DFT results

- α-quartz SiO2(0001) with 9.7 geminal silanols per nm², etch step (*O)2Si(OH)2 + HF(g) → (*O)2SiF(OH) + H2O(g) (HF replacing OH), 1.44 nm² cell: r2SCAN+rVV10 zero-point correction to the activation barrier from the adsorbed state -0.05 eV, ZPE correction to E_TS (referenced to separated reactants) 0.03 eV, zero-point energy contribution to the adsorption energy prior to reaction 0.08 eV, ZPE(separated products) − ZPE(separated reactants) 0.00 eV
- a-InGaZnO4 at a low density of 5.53 g/cm³, O atom (bonded to 1 In, 2 Ga and 1 Zn; 3.96 Å from the defect) at interstitial H (charge -1; as a hydroxyl; nearest metals Ga at 2.4 Å, Zn at 2.5 Å, Zn at 2.5 Å, Zn at 2.9 Å and Ga at 3.1 Å): DFT (r2SCAN) (remark: not checked against measurements; a learned potential made the glass; it may ionize in a larger cell; metals trap two of the electrons, and in HSE06 such forms are almost never as stable as charge +1; includes a lasting rearrangement of the glass; without the cell's charged background, about 0.2 eV higher per unit of positive charge; with the core hole its sign may differ) initial-state contribution to the O 1s binding energy shift from the average over O atoms in the defect-free film -0.22 eV, ΔE_B(O 1s, initial state) with respect to the same site in the defect-free cell -0.39 eV
- reaction Ru(chd)(CO)3* + O* → Ru(cyclo[CH2CHCHCHCHCH])(CO)3* + OH* on Ru(10-11), chd: 1,3-cyclohexadiene: rev-vdW-DF2 (remark: this method missed its lab check; a lower path, on which other bonds change too, may exist) E_TS − E_IS, with the reactants adsorbed separately as the initial state 1.55 eV
- fluorinated m-HfO2(-111) with 18.3 F/nm², ligand transfer F* + HCl → Cl* + HF, which hands Cl to a top Hf atom (originally bonded to 5 F and 3 O), 1.31 nm² surface cell: HSE06-D3(BJ)//r2SCAN+rVV10 (remark: r2SCAN+rVV10 missed its lab check on barriers; a higher saddle may lie on the way; no saddle was found; the ligand ends on another atom; the starting site has a lower form; the surface is metastable, as it has a lower form) E_a,overall (largest rise from any state to a later one, incl. desorption) 0.68 eV
- InGaZnO4 (space group R3m) doped with 3.1×10²¹ cm⁻³ Sr on 25% of the Zn sites, host crystal with unmixed Ga and Zn layers at its undoped r2SCAN lattice constants, regularly spaced neutral dopants, without spin-orbit effects: LAK on r2SCAN geometries (remark: not checked against measurements) host-band free-carrier density normalised to the dopant density 0.00
- Mo (space group No. 229), self-supporting film (orientation (111), thickness 1.18 nm), d = 13 ML, current parallel to [10-1], T = 300 K: PBEsol + non-self-consistent spin-orbit coupling on rescaled r2SCAN geometries (remark: not checked against measurements) width-normalized ballistic conductance at ΔE_F = -0.2 eV 10.0 G₀/nm, width-normalized ballistic conductance at ΔE_F = -0.1 eV 9.24 G₀/nm, width-normalized ballistic conductance at ΔE_F = +0.1 eV 6.62 G₀/nm, width-normalized ballistic conductance at ΔE_F = +0.2 eV 8.10 G₀/nm
- bare C54-TiSi2(001), surface Ti atom (bonded to 6 Si, and to F and N of the adsorbate; 0.1 Å above the adsorbate-free surface's top heavy atom) beside reacted NF3 (split into N (on Si and Ti), F (on Si) and 2 × F (on Ti)), coverage 0.64 per nm²: r2SCAN+rVV10 (remark: the thin slab distorts; the surface is metastable, as it has a lower form; other products may be lower) shortest Ti-Si bond distance 2.66 Å, distance from Ti to its farthest bonded Si neighbor 2.91 Å, d(Ti–F_ads) 1.80 Å, d(Ti–N_ads) 2.34 Å
- Cu2O(100) slab with 5.6 bridge-bonded OH per nm² (native Cu oxide model), reaction [C6H6N]* + MoCl5 → Cl* + [C6H6N]MoCl4 at a full inhibitor layer of aniline (bound by aniline + OH* → C6H6N* + H2O; 4.2 per nm²), less one molecule per cell,, 1.43 nm² supercell: optB88-vdW//r2SCAN+rVV10 (remark: not checked against measurements; a structure isn't fully relaxed; from a constrained structure, not a true saddle) transition-state energy relative to the separated reactants -0.14 eV
- bare bixbyite In2O3(111), C atom (in C2H6N; bonded to 3 H and N; one of 2 alike) of the adsorbed product of the step SiMe3(NMe2) → SiMe3* + NMe2*, coverage 0.56 per nm²: PBEsol ΔSCF on r2SCAN+rVV10 geometries (remark: its lab check passed, but had no case like this; the product may have lower forms) C 1s core-level binding energy (CLBE, from the surface's pre-adsorption vacuum level, aligned to one measured peak) 290.37 eV
- the reaction CH3C(C)(CH2)NH2* → CH3C(CH2)NH2* + C* on Mo/N-terminated β-Mo2N(001): optB88-vdW//rev-vdW-DF2 (remark: not checked against measurements) reaction energy for separately adsorbed reactants and products -0.45 eV
- reaction of the TiO2 model cluster Ti(OH)3-OTi(OH)3 with HF2⁻ and NH4⁺ in water that breaks the Ti–O bond, 3 additional explicit water molecules, 1 M preassociated etchant, incoming ligand binds to the metal first: ωB97M-V/C-PCM//B3LYP-D4 (remark: this method missed its lab check; the metal has fewer neighbors than in many solids, so may react far more easily than its film; the metal may hold too few waters; ωB97M-V's barriers on metals are below measured ones; forms with a further bridge, which can be much lower, were left out) Δ‡G at 25 °C (greatest increase from the reactants or any preceding local minimum) 43.8 kJ/mol, log10 of the Eyring rate constant per bond (s⁻¹) at 25 °C and 1 M preassociated etchant 5.1
- Ga2O3 (amorphous), O atom (bonded to 4 Ga; 3.01 Å from the defect) at interstitial H (charge -1; as H on metal; nearest metals Ga at 1.5 Å, Ga at 2.7 Å, Ga at 2.9 Å, Ga at 3.1 Å and Ga at 3.4 Å): LAK on r2SCAN geometries (remark: such values missed their lab check; a learned potential made the glass; usually not the lowest form at this charge) ¹⁷O QCC (C_Q) -1.82 MHz
- Si, nearest-neighbor F_i–Sn_Si pair, charge 0, spin 1/2, about Cs symmetry, nucleus: Sn with 1 F at 2.20 Å and 3 Si at 2.51 Å, part of the defect and with the most spin: r2SCAN on HSE06 geometries (remark: this charge is never the stable one; probably depends on the cell's size; the isotropic part lacks core polarization) isotropic component of the tin-119 hyperfine tensor -893 MHz, anisotropic part (A∥ − a)/2 of the ¹¹⁹Sn hyperfine interaction -142 MHz
- OH/NH-terminated TiN(111), NH filling the next N layer, molecular adsorption, coverage 1.08 nm⁻²: RPBE (remark: an idealized termination; a bond of the surface opens) shortest bond from adsorbate O to surface Ti 1.85 Å
- amorphous oxide of In and Ga in the atomic ratio 1:5, Ga atom (bonded to 5 O at 1.87 to 1.97 Å), pristine, quenched model 1: LAK on r2SCAN geometries (remark: such values missed their lab check; a learned potential made the glass) nuclear quadrupole coupling constant C_Q of ⁷¹Ga 10.5 MHz